{"compound": "diamond cubic Si", "space_group": "Fd-3m", "system": "C at an interstitial site, spin magnetic moments of 1 and 0 μB in charge states +1 and 0, respectively", "method": "HISS", "remark": "such values missed their lab check", "Franck–Condon shift dFC in charge state +1, from the geometry of charge state 0 [eV]": 0.14, "Huang–Rhys factor S for relaxation in charge state +1 from the geometry of charge state 0": 3.7, "effective vibrational quantum ħΩ at charge +1 along the generalized coordinate Q between charge states +1 and 0 [meV]": 36, "Franck–Condon shift dFC in charge state 0, from the geometry of charge state +1 [eV]": 0.14, "Huang–Rhys factor S for relaxation in charge state 0 from the geometry of charge state +1": 3.7, "effective vibrational quantum ħΩ at charge 0 along the generalized coordinate Q between charge states +1 and 0 [meV]": 39}
{"compound": "wurtzite AlN", "space_group": "P6_3mc", "system": "Sr substitutional on Al, spin magnetic moments of 1 and 0 μB in charge states 0 and -1, respectively", "method": "HISS", "remark": "such values missed their lab check", "Franck–Condon shift dFC in charge state 0, from the geometry of charge state -1 [eV]": 0.92, "Huang–Rhys factor S for relaxation in charge state 0 from the geometry of charge state -1": 21, "effective vibrational quantum ħΩ at charge 0 along the generalized coordinate Q between charge states 0 and -1 [meV]": 37, "Franck–Condon shift dFC in charge state -1, from the geometry of charge state 0 [eV]": 0.95, "Huang–Rhys factor S for relaxation in charge state -1 from the geometry of charge state 0": 21, "effective vibrational quantum ħΩ at charge -1 along the generalized coordinate Q between charge states 0 and -1 [meV]": 39}